Simulation summary

Q: What does r²SCAN give for SnMgO2 [P4mm, tetragonal]?
A: The theoretical minimum direct band gap is 2.070 eV.